Computed values

H-terminated 4H-SiC(0001) (one H per surface Si atom), tetrakis(dimethylamido)hafnium adsorbed, 0.98 nm² slab cell, gas phase at 10 Pa; transition-state theory on r2SCAN+rVV10 (remark: not checked against measurements; on the hexagonally stacked one of this polytype's two terraces); log10(equilibrium coverage) of the molecularly adsorbed species at 250 °C, as a fraction of sites and with reactions neglected -10.4
Mo(CO)6 on amorphous SiO2 with 4.1 OH/nm², undissociated, 0.69 molecules/nm²; r2SCAN+rVV10 (remark: one small patch, and a learned potential made the glass; the surface is metastable, as it has a lower form); energy cost of deforming the surface to its adsorbed geometry 0.15 eV; deformation energy of the adsorbate 0.07 eV; ΔE$_{int}$ of the deformed adsorbate and slab -0.98 eV; nonlocal dispersion contribution to the adsorption energy -0.51 eV